{"compound": "ordered Sc₀.₅In₀.₅N", "space_group": "Pmn2₁", "method": "LDA", "directionally averaged hole effective mass (harmonic mean) [mₑ]": 1.119}
{"compound": "CaSc₂O₄", "space_group": "Fd-3m", "method": "MS0", "formation enthalpy [eV atom⁻¹]": -3.63}
{"compound": "BeCd₃TeS₃", "space_group": "R3m", "method": "PBEsol", "theoretical electronic band gap [eV]": 1.12}
{"compound": "Cd₃Zn₄Te₇", "space_group": "R3m", "method": "PBEsol", "formation enthalpy [eV atom⁻¹]": -0.37}